{"compound": "Cu3Fe", "space_group": "Fm-3m", "system": "on the lattice of Ni3Fe", "method": "AM05", "density of states within about 0.2 eV of the Fermi level [states/eV per atom]": 0.541, "mean Fermi velocity [10⁵ m/s]": 4.222, "spin polarisation near the Fermi level [%]": -43.86, "largest spin moment on one atom [μB]": 2.570}
{"compound": "BAlPSb", "space_group": "R3m", "system": "at 4 GPa", "method": "DFT (PBE)", "density of states within about 0.2 eV of the Fermi level [states/eV per atom]": 0.311}
{"compound": "BiPd", "space_group": "P63/mmc", "system": "+2.4% [1-100] uniaxial strain, lateral dimensions fixed", "method": "PW91", "density of states within about 0.2 eV of the Fermi level [states/eV per atom]": 0.519, "mean Fermi velocity [10⁵ m/s]": 8.206, "energy relative to the unstrained cell [meV/atom]": 4.349, "uniaxial stress, positive in tension [GPa]": 2.379}
{"compound": "Mn2GaSi", "space_group": "Pmn21", "system": "spins ferromagnetic", "method": "DFT (PBEsol)", "density of states within about 0.2 eV of the Fermi level [states/eV per atom]": 0.634, "spin polarisation near the Fermi level [%]": -14.79, "largest spin moment on one atom [μB]": 2.800}
{"compound": "HfMoN2", "space_group": "P4/mmm", "method": "DFT (PBEsol)", "density of states within about 0.2 eV of the Fermi level [states/eV per atom]": 0.648, "mean Fermi velocity [10⁵ m/s]": 4.936}
{"compound": "La2Ni2In", "space_group": "P4/mbm", "system": "+3% shear strain between [110] and [001]", "method": "LAK", "density of states within about 0.2 eV of the Fermi level [states/eV per atom]": 0.670}
{"compound": "RbC8", "space_group": "P6/mmm", "system": "+2% biaxial strain in the (0001) plane, other dimensions held", "method": "DFT (PBEsol)", "density of states within about 0.2 eV of the Fermi level [states/eV per atom]": 0.235, "mean in-plane stress, positive in tension [GPa]": 12.36}
{"compound": "AgPd3Zn4", "space_group": "R-3m", "method": "DFT-LDA", "density of states within about 0.2 eV of the Fermi level [states/eV per atom]": 0.375}